DFT results

Crystal	Space group	System	Theory	Remark	A_iso(³¹P) [MHz]	Dipolar ³¹P hyperfine coupling T (A∥ = A_iso + 2T) [MHz]
zinc-blende GaP	F4̄3m, #216	point defect Sn(P), charge +1, spin 1, about C3v symmetry, nucleus: P with 4 Ga at 2.34 to 2.38 Å, 3.88 Å from the atom with the most spin, mean of 6 alike	r2SCAN on HSE06 geometries	the ground state is unsure; the isotropic part lacks core polarization	28.6	12.7
zinc-blende InP	F-43m	Ga on P's site, charge -1, spin 1/2, about C1 symmetry, nucleus: P with 4 In at 2.56 to 2.57 Å, 4.24 Å from the atom with the most spin	HSE06	the isotropic part lacks core polarization	63.1	19.0